(10-14) PbB2O4 surface in R3c
functional: r²SCAN
specific surface energy: 0.27 J/m2

(20-1) HgZn3Se3S surface in Cm
functional: r2SCAN+rVV10
specific surface energy: 0.50 J/m2

(001) Pr3Sm2Ge3 surface in I4cm
functional: r²SCAN
specific surface energy: 0.87 J/m2

(130) InAsO4 surface in Cmcm
functional: r²SCAN
specific surface energy: 0.89 J/m2

(100) Cu2SO4 surface in I4_1/a
functional: r2SCAN+U+rVV10
specific surface energy: 0.32 J/m2

(001) RbLa4InTe4 surface in P2/m
functional: r2SCAN+rVV10
specific surface energy: 0.47 J/m2

(110) MgTa2O6 surface in Pbcn
functional: r²SCAN
specific surface energy: 0.82 J/m2

(3-1-21) ordered Hg0.25Cd0.75Te2 surface in R-3
functional: r2SCAN+rVV10
specific surface energy: 0.40 J/m2

(112) Sr2PdHO2 surface in Immm
functional: r2SCAN+rVV10
specific surface energy: 0.93 J/m2

TiCo6Al in Fm-3m, (100) surface
functional: r²SCAN
specific surface energy: 2.33 J/m2

Ti2TcSi2 in P4/mbm, (301) surface
functional: r²SCAN
specific surface energy: 2.22 J/m2

(103) RhIr3Si2 surface in P-4m2
functional: r²SCAN
specific surface energy: 2.34 J/m2